Simulation summary

## Al2O3/In0.5Ga0.5As(110) interface with a nearby oxygen vacancy, 4.2 Å into the amorphous Al2O3 from interface 2, the lower (110) face of In0.5Ga0.5As against Al2O3, at a site bonded to 3 Al
HISS results
remark: one site in one model; a metastable level in HSE06; the same calculation in HSE06 missed its lab check
Fermi level position above the In0.5Ga0.5As VBM where the stable charge state changes between +1 and 0: 0.43 eV